Crystal, Space group, System, Theory, Remark, Result
the first transition state in the aqueous cleavage of the Ge-O bond of Ge(OH)3-OGe(OH)3 (a cluster model of GeO2) by F⁻, -, "1 further explicit water, etchant at 1 mol/L, associative path; at this point: Ge-F forms", B3LYP-D4/C-PCM, -, Ge(central)–O(leaving) bond length 1.780 Å; imaginary frequency (absolute value) 109 cm⁻¹; length of the partially formed Ge-F bond 2.486 Å; angle between the forming bond and the leaving-group bond 85 degrees
gaseous LaH(NMe2)2, -, name: bis(dimethylamido)hydridolanthanum, PBE0-D3(BJ)//ωB97X-D3(BJ), not checked against measurements, first vertical ionization energy 7.16 eV; IP_ad 6.71 eV; vertical electron affinity 0.36 eV; adiabatic electron affinity E_ea 0.44 eV; VDE of the anion 0.57 eV
gaseous InCl2(NH3), -, name: amminedichloroindium, G0W0@ωB97X-D3(BJ)//ωB97X-D3(BJ), not checked against measurements, "binding energy of the occupied level numbered 13 from the HOMO, degenerate sets counted once 23.8 eV; binding energy of the occupied level numbered 14 from the HOMO, degenerate sets counted once 24.9 eV; binding energy of the occupied level numbered 15 from the HOMO, degenerate sets counted once 24.9 eV; binding energy of the occupied level numbered 16 from the HOMO, degenerate sets counted once 24.9 eV; binding energy of the occupied level numbered 17 from the HOMO, degenerate sets counted once 29.7 eV"
the aqueous cleavage of the Sn-O bond of Sn(OH)3-OSi(OH)3 (a cluster model of a silicate of Sn) by HF2⁻, -, "3 further explicit waters, etchant at 1 mol/L, a path on which the metal first binds the new group", ωB97M-V/SMD//B3LYP-D4, "this method missed its lab check; includes the metal's uptake of water; the metal may hold too few waters; forms with a further bridge, which can be much lower, were left out", "Gibbs free energy of the reactant complex relative to the separated reactants at 25 °C -55.8 kJ/mol; relative free energy ΔG of transition state 2 (Sn–F bond making accompanied by 2 H transfers) at 25 °C with the separated reactants taken as zero -35.5 kJ/mol; Gibbs free energy change at 25 °C from the separated reactants to the second intermediate, with the bond intact and a new non-water ligand on the metal center -77.4 kJ/mol; Gibbs free energy of TS3 (Sn-O bond cleavage) relative to the separated reactants at 25 °C -58.0 kJ/mol"
5-coordinated surface site of GaF3 (01-12), -, "reaction Ga(CF3COO)2* + F* + CF3COOH(g) → Ga(CF3COO)3* + HF(g) at a top Ga atom (originally bonded to 5 F), 2.01 nm² surface cell", ωB97M-V//r2SCAN+rVV10, not checked against measurements; a state may be metastable, reaction energy for uptake of the ligand 0.53 eV
decomposition of SiH2I2* to SiHI2* + H* over Ni/Si-terminated NiSi(111) in the presence of preadsorbed atomic chlorine (6.9 atoms/nm²), -, surface cell area 1.16 nm², harmonic transition-state theory on r2SCAN+rVV10//rev-vdW-DF2, "the same calculation in rev-vdW-DF2 missed its lab check on clean surfaces' barriers; the layer rearranges into a higher form than its reference, and a lower one may exist", "common logarithm of the rate constant of the back reaction in s⁻¹ per site, at 300 °C and unit coverages 7.1"
ZnTe, F-43m, "Cl on Te's site next to a vacancy of Zn, charge -1, C3v symmetry, local vibrational mode: the only one, mostly of atoms other than the defect's Cl, in a phonon gap", HSE06 at r2SCAN's lattice, "its lab check passed, but had no case like this", harmonic frequency calculated in the 64-atom host supercell with one k-point 151 cm⁻¹
Ti at the Σ5 (001) twist grain boundary in fcc Ir, -, "substituting for Ir, 1.35 solute atoms per nm²", r²SCAN, -, closest Ti-Ir approach 2.61 Å; net atomic charge of the Ti solute from Bader analysis 1.62 e; extra boundary-normal displacement of the grains compared with the clean boundary (positive = expansion) 0.00 Å